Calculated properties

Crystal  Symmetry  System  Functional  Result
Hf2TaS4Se2  P-3m1  Cl substituting for S (site 2 of 2), 1 in 16  r²SCAN+D3(BJ)  near-Fermi-level density of states (DOS, window half-width ≈ 0.4 eV) 0.321 states/eV per atom
monoclinic Rh3PtGa2  P2/m, monoclinic  V_Rh^{0} center (12-fold site), 24-atom cell  GGA-PBEsol  near-Fermi-level density of states (DOS, window half-width ≈ 0.4 eV) 0.721 states/eV per atom
orthorhombic Rh5GaS8  F222, orthorhombic  -  HSE  near-Fermi-level density of states (DOS, window half-width ≈ 0.4 eV) 0.289 states/eV per atom
LaCoNi  P-6m2  neutral Co-on-La antisite, 24-atom cell  vdW-DF2  near-Fermi-level density of states (DOS, window half-width ≈ 0.4 eV) 1.328 states/eV per atom; spin polarization around the Fermi energy -23.82 %; net spin magnetization integrated over the cell 4.538 μ_B; highest spin moment of any atom 1.854 μ_B
tetragonal YIr4Ga6  I-42m, tetragonal  -  GGA-PBEsol  near-Fermi-level density of states (DOS, window half-width ≈ 0.4 eV) 0.531 states/eV per atom; GH 35.78 GPa; E_Hill 99.50 GPa; elastic constant C11 188.8 GPa; elastic constant C12 138.3 GPa; elastic constant C13 120.9 GPa
cubic CdSe (cadmium selenide)  Fm-3m, cubic  -  GGA-PBEsol  near-Fermi-level density of states (DOS, window half-width ≈ 0.4 eV) 0.333 states/eV per atom
tetragonal ScZrN2  P4/mmm, tetragonal  W_Sc center, 10% W  HSE  near-Fermi-level density of states (DOS, window half-width ≈ 0.4 eV) 0.189 states/eV per atom
tetragonal Ru3Pt2  I4/mmm, tetragonal  -  vdW-DF3-opt1  near-Fermi-level density of states (DOS, window half-width ≈ 0.4 eV) 1.105 states/eV per atom
MnIn2S2Se2  Cm  Fe substituting for Mn, 1 in 4  HSE  near-Fermi-level density of states (DOS, window half-width ≈ 0.4 eV) 0.035 states/eV per atom; spin polarization around the Fermi energy 87.34 %; net spin magnetization integrated over the cell 0.998 μ_B; highest spin moment of any atom 4.438 μ_B
Y6NiSiGe  P-6  -  GGA-PBEsol  near-Fermi-level density of states (DOS, window half-width ≈ 0.4 eV) 1.247 states/eV per atom; GH 28.01 GPa; E_Hill 73.75 GPa; maximum phonon frequency at Γ (simulation cell) 236.7 cm⁻¹; E_mix (ref. Y6NiSi2 and Y6NiGe2, both P-62m) -0.354 meV atom⁻¹; νH 0.317
monoclinic LaY5Sb6  C2/m, monoclinic  -  GGA-PBEsol  near-Fermi-level density of states (DOS, window half-width ≈ 0.4 eV) 0.174 states/eV per atom
Cu2GeS3  Imm2  N substituting for S (next to 3 Cu and 1 Ge), 1 in 15  r²SCAN+SOC  near-Fermi-level density of states (DOS, window half-width ≈ 0.4 eV) 0.195 states/eV per atom